{"compound": "NaBSe₂", "space_group": "Amm2", "method": "DFT-PBE", "density [g/cm³]": 3.061, "mean distance to the nearest neighbour [Å]": 2.196, "lattice constant a [Å]": 3.420, "lattice constant b [Å]": 4.656, "lattice constant c [Å]": 13.06, "mean distance from the Se site to its first shell of neighbours [Å]": 2.006}
{"compound": "ZrMoSe₄", "space_group": "P6̄m2", "system": "+2% biaxial strain in (0001), no Poisson relaxation", "method": "rev-vdW-DF2", "mean distance to the nearest neighbour [Å]": 2.644, "shortest distance from Se to its first shell of neighbours [Å]": 2.603, "longest distance from Se to its first shell of neighbours [Å]": 2.686}